First-principles data

compound  system  theory  remark  shortest bond from adsorbate O to surface Rh [Å]  O-O bond length within the adsorbate [Å]  O-H bond length within the adsorbate [Å]
OOH on the methylcyclopentadienyl-modified Rh(111) slab (initial MeCp surface density 1.9 per nm²)  lateral cell area: 1.57 nm²  rev-vdW-DF2  an adsorbed state may be short-lived  2.09  1.55  0.99